First-principles data

## Pd2Cu2Ag3 (space group Cm)
DFT-r2SCAN results
volume per atom: 15.0 Å³ per atom

## Mg₂Sc₆O (space group Fm3̄m), -2.4% biaxial strain in the (001) plane
BEEF-vdW results
volume per atom: 20.4 Å³ per atom

## KTaN₂ (space group Fd3̄m)
DFT-HSE06 results
volume per atom: 21.5 Å³ per atom

## ordered Hg₀.₇₅Zn₀.₂₅S₀.₂₅Te₀.₂₅Se₀.₅ (space group Amm2)
vdW-DF2 results
volume per atom: 32.4 Å³ per atom